Calculated properties

Crystal & Case & Method & Remark & avg. energy of the Hf d level in the CB (vs. VBM) [eV] & Conduction-band Hf d-level bottom (VBM set to zero) [eV] & Energy above the valence band edge of the top of the Hf d level in the conduction band [eV] & Occupancy of the Hf d level in the conduction band [%] & Hf site-projected character of the CB-resonant Hf d state [%] \\
\hline
SnO2 (P42/mnm) with Hf on 4.17% of the Sn sites (1.1×10²¹ cm⁻³) & periodic array of neutral dopants, at the undoped r2SCAN lattice, no spin-orbit coupling & DFT-r2SCAN & not checked against measurements & 4.94 & 4.72 & 5.24 & 0.0 & 36 \\